DFT results

Calculations on a free-standing Hf$_{0.5}$Zr$_{0.5}$O$_{2}$ slab (parent phase: polar orthorhombic Pca21, orientation: (011), cation layers: 8) (c-axis polarization, alternating hafnium and zirconium planes, uptake of 2 H$_{2}$O per face, negative face gaining 1 H⁺ from the positive face, both per 37 Å² cell) with one-shot HSE06 on r2SCAN+rVV10 orbitals and geometries (remark: this method missed its lab check; sensitive to the arrangement of H; the k-mesh can miss a band edge) yield a bulk-referenced IP on the positive side of the polarization of 8.22 eV and an ionization energy (IE) from the bulk VBM at the face with negative polarization charge of 6.85 eV.